First-principles data

compound	symmetry	system	method	remark	highest Γ-point phonon frequency [cm^-1]
rhombohedral Nb2Mo3	R-3m	at p = 6 GPa	HSE	without LO-TO splitting	265
monoclinic SrP3	C2/m	-	r²SCAN	without LO-TO splitting	455
Sn2AsS	R-3m	-3.6% uniaxial strain along [11-20], other dimensions held	r²SCAN	without LO-TO splitting	173
triclinic RbLi2InBr5Cl	P1	-	r²SCAN	without LO-TO splitting	282
cubic TiTaCu2	Fm-3m	-	LDA	without LO-TO splitting	241
hexagonal LaCuSi	P6_3/mmc	uniaxial strain ε = -1.5% along [11-20]	PET-OMat-S (machine-learned potential)	without LO-TO splitting	286
rhombohedral Lu2YBiO6	R3	-	MACE-MPA-0+D3(BJ) (machine-learned potential)	without LO-TO splitting	606
monoclinic Rb2AuCuSe2	C2/m	-	GGA-PBEsol	without LO-TO splitting	316
trigonal Ta2Mo	P-3m1	-	BEEF-vdW	without LO-TO splitting	208
tetragonal ordered Sn0.5Si0.5P	I-42d	-	PET-OMAD-S (machine-learned potential)	without LO-TO splitting	478
tetragonal ordered HgS0.6Te0.4	I-4m2	-	GGA-PBEsol	without LO-TO splitting	247
tetragonal HfIn2Ga	I-4m2	-	HISS	without LO-TO splitting	183